DFT results

According to PET-OMat-S (machine-learned potential), Mn5Pd (P-3m1) has a lowest Γ-point phonon frequency excluding acoustic modes (imaginary reported as negative) of 69.17 1/cm.

At the optB88-vdW level, manganous bromide (P4/nbm) shows a total magnetic moment per atom of 0.00 Bohr magnetons per atom.

According to optB86b-vdW, Ti5Co4Pt (P4/mmm) has a theoretical VBM–CBM gap of 0.00 eV.

At the DFT-PBEsol level, Mg2GdAg (I4/mmm) (at 4.5 GPa) shows a total magnetic moment per atom of 0.00 Bohr magnetons per atom.

At the GAM level, BaCuTeO6 (P312) shows an average DOS within approximately ±0.2 eV of the Fermi level of 0.656 states/eV per atom.

According to rSCAN, SrPdBi2O6 (R3) has a V/N of 14.9 Å^3/atom.

At the SevenNet-0+D3(BJ) (machine-learned potential) level, La2InGaC2O2 (P3m1) shows an enthalpy of formation of -1.16 eV per atom.

According to PET-OMat-S (machine-learned potential), Sc4SnSe3 (Cmmm) has an enthalpy of formation of -1.33 eV per atom.

At the DFT-PBEsol level, Pd2PtAuZn (Cmcm) shows a V/N of 14.7 Å^3/atom.

According to DFT-r2SCAN, Sr4GeSeCl2 (P2/m) has a V/N of 31.7 Å^3/atom.

According to SevenNet-l3i5+D3(BJ) (machine-learned potential), In4GaAlN6 (P3) has a V/N of 14.0 Å^3/atom.

At the DFT-r2SCAN level, Heusler Co2MnGa (+2.4% biaxial strain in the (001) plane) shows a total magnetic moment per atom of 1.08 Bohr magnetons per atom. As measured, unstrained Co2MnGa (cubic Heusler, Fm-3m) has a saturation moment per atom of 1 μB.

According to WC, VMn2Si (P4/mmm) (+1.5% biaxial strain in the (001) plane) has an orbital moment of the most magnetic element of 0.016 Bohr magnetons, a strain energy of 6.521 meV/atom and a mean in-plane stress (negative in compression) of 6.369 GPa.

At the DFT-PBEsol level, CdHfF6 (P4/mmm) (-2.25% biaxial strain in the (001) plane) shows a strain energy of 16.46 meV/atom and a mean in-plane stress (negative in compression) of -6.072 GPa.

At the DFT-HSE06 level, ZrV2WN2 (I-4m2) shows a theoretical VBM–CBM gap of 0.00 eV.

At the GW (G0W0@r2SCAN) level, AlSBr (R3m) shows a theoretical direct gap Eg,dir of 4.834 eV.

At the DFT-HSE06 level, Cd4Zn4Se7Te (Pmm2) (+3% shear strain between [001] and [100]) shows a mean nearest-neighbour distance of 2.533 Å, a minimum first-shell coordination distance d_min of Te of 2.604 Å and a first-shell Te bond distance (max.) of 2.781 Å.

According to RPA@r2SCAN, WTi2Si3 (Amm2) has an enthalpy of formation of -0.28 eV per atom.

At the DFT-PBEsol level, Ge3Sn8C (P3m1) shows an average DOS within approximately ±0.4 eV of the Fermi level of 0.188 states/eV per atom.

According to DFT-HSE06, Li4Ta3NbO12 (Im-3m) has a volumetric mass density of 5.893 g/cc, a mean nearest-neighbour distance of 2.121 Å, an a of 7.841 Å and a mean bond length between the Li site and its 12 nearest neighbours of 2.772 Å.

According to MACE-MPA-0 (machine-learned potential), Cu2CdSnTe4 (I-42m) (+1.2% biaxial strain in the (110) plane) has a V/N of 31.7 Å^3/atom.

According to PBE+U, Sr3Mn2O7 (I4/mmm) has an enthalpy of formation of -2.61 eV per atom.

At the HSEsol level, TiGa7 (Fm-3m) (-1% biaxial strain in the (001) plane) shows a theoretical VBM–CBM gap of 0.00 eV.

According to MACE-MPA-0 (machine-learned potential), ZrNiGe (P4/nmm) has a lowest Γ-point phonon frequency excluding acoustic modes (imaginary reported as negative) of 112.0 1/cm.